Within r2SCAN+U, Li2Fe2SiO6 (C222) is found to have a net moment of 0.00 μB per atom. Within r2SCAN+U, CuV3(PO4)4 (Pm) is found to have a net moment of 0.17 μB per atom. Within DFT (r2SCAN), KLi3Pa2S6 (C2/m) is found to have a mean electron mass of 18.00 electron masses. Zr2Zn3Al3 (Pmmm) was studied in DFT (r2SCAN), where its field gradient Vzz (Zr) equals -0.83 ×10²¹ V/m², its field gradient's asymmetry (Zr) equals 0.90, its quadrupole coupling size (Zr) equals 3.53 MHz and its highest NQR line (Zr) equals 0.949 MHz. Within DFT (r2SCAN), ScZrTiIn (P4/nmm) is found to have an elastic constant (C11) of 120 GPa, an elastic constant (C12) of 74.7 GPa, an elastic constant (C13) of 60.4 GPa, an elastic constant (C33) of 120 GPa, an elastic constant (C44) of 47.9 GPa and an elastic constant (C66) of 80.9 GPa. CsRbSb2O4 (C2) was studied in r2SCAN shifted to the HSE06 gap, where its refractive index at long wavelengths equals 1.86, its electronic permittivity equals 3.48, its refractive index at 589 nm equals 1.92, its birefringence at long wavelengths equals 0.148, its birefringence at 589 nm equals 0.166 and its Abbe number equals 20. Within r2SCAN+U, NaUF5 (P21/c) is found to have an energy of formation of -3.66 eV per atom. Rb2AgInCl6 double perovskite was studied in hybrid DFT (HSE06), where its calculated band gap equals 2.33 eV. GaPu3S6 (Cmc21) was studied in DFT (r2SCAN), where its volume equals 24.3 Å³ per atom. Within DFT (r2SCAN), Sr3Pt8Ga (R3m) is found to have a unscreened plasma energy of free electrons of 3.62 eV, a least unscreened plasma energy over polarisations of 3.37 eV, a sunlight absorbed by an opaque piece of 43 %, a daylight through a 10 nm film of 22 %, a width of hyperbolic range of 0.00 eV and a mean interband ε2 from 800 to 2500 nm of 31. Within r2SCAN+U shifted to the HSE06 gap, YCr2MoO6 (R3) is found to have a refractive index at 589 nm (across c) of 2.30 and a refractive index at 589 nm (along c) of 2.29. Within DFT (r2SCAN), Zr2ZnAl3 (P63/mmc) is found to have an absorption of a small sphere in water (400 to 700 nm) of 12 μm²/μm³ and an absorption of a small sphere in water (700 to 1350 nm) of 4.2 μm²/μm³. boron subphosphide (B6P) (R-3m) was studied in GW (G₀W₀@r2SCAN), where its calculated least direct gap equals 3.63 eV, its quasiparticle weight at valence top equals 0.80 and its quasiparticle weight at conduction bottom equals 0.81. Within r2SCAN+rVV10, La5InSe8 (I-4) is found to have a mean Bader charge (La) of 1.82 e, a mean Bader charge (In) of 0.61 e and a mean Bader charge (Se) of -1.22 e. Within DFT (r2SCAN), AcNpO4(OH)2 (P-1) is found to have an energy above hull of 23 meV/atom, a cohesive energy of 5.43 eV/atom, a density of 6.76 g/cm³ and a formation energy with spin-orbit coupling of -2.501 eV/atom. Sr2ThH8 (Immm) was studied in DFT (r2SCAN), where its energy of formation equals -0.63 eV per atom.